Task: estimate the RPBE//r2SCAN+rVV10 result for the etch step *NbF4 + *F → NbF5(g) (the Nb is an adatom, and takes F from the terrace) on Nb(110) with 0.8 F/nm² on the terrace (simulation cell with a 1.23 nm² cross-section parallel to the surface) (remark: not checked against measurements; a higher saddle may lie on the way; the product is barely a minimum).
Answer: reverse reaction barrier with the products still adsorbed -0.02 eV

Task: estimate the optB88-vdW//rev-vdW-DF2 result for SiI2CH3* → CH3* + SiI2* on Si/Ti-terminated Ti5Si3(0001) (remark: not checked against measurements; the program warned about an electronic state).
Answer: ΔE of reaction with adsorbates at infinite separation -0.56 eV

Task: estimate the ωB97M-V//r2SCAN+rVV10 result for the reaction Zr(SCH3)4* → Zr vacancy + Zr(SCH3)4(g) at a top Zr atom (originally bonded to 6 F; already out on the surface, 6.4 Å from its lattice site) on fluorinated m-ZrO2(-111) with 18.0 F/nm² (for a reconstructed variant of the surface, lateral cell area 1.33 nm²) (remark: not checked against measurements; a state may be metastable; includes a rearrangement of the surface; the surface has many rebuilt forms, and lower ones may exist; the surface is metastable, as it has a lower form).
Answer: E_des of the etch product 3.84 eV

Q: What does rev-vdW-DF2 give for solid Cr(tmeda)(BH4)2 (molecular crystal, space group C2/c, 2 formula units per primitive cell) (remark: this method missed its lab check on differences between like compounds; this functional's sublimation energies depend on the pseudopotentials)?
A: The electronic energy change on sublimation (no vibrational terms) is 156.0 kJ/mol, the ΔH_subl at T = 298 K is 149.4 kJ/mol, the rigid-molecule static sublimation energy (in-crystal molecular geometry) is 166.6 kJ/mol and the energy change on relaxing an isolated molecule from its crystal geometry is -10.6 kJ/mol.